First-principles data

At the LAK level, the (010) surface of YScInN3 (Pmmn) (11.8 Å film) shows an ionisation energy of 4.0 eV.
At the HSE06 level, the (100) surface of strontium trisulfide (Aea2) (film thickness 13.5 Å) shows an ionisation energy of 5.1 eV.
At the r2SCAN level, a 2D slab of Se10Sn2Ti2Zr (C2/m) (thickness of 2 layers) shows an ionisation energy of 5.9 eV.
At the r2SCAN level, the (11-20) surface of C4Hf2SiTi (P3m1) (film thickness 6.8 Å) shows an ionisation energy of 3.6 eV.